rhombohedral Ta<sub>3</sub>NbS<sub>8</sub> (R3m)
functional: PET-OMat-S (machine-learned potential)
remark: doubtful: it includes the strain energy of another functional's geometry
TaS<sub>2</sub>–NbS<sub>2</sub> mixing energy (R3m endmembers as reference): 0.571 meV/atom

monoclinic TaNbS<sub>4</sub> (Pm)
functional: PET-OMat-S (machine-learned potential)
remark: doubtful: it includes the strain energy of another functional's geometry
TaS<sub>2</sub>–NbS<sub>2</sub> mixing energy (R3m endmembers as reference): -1.835 meV/atom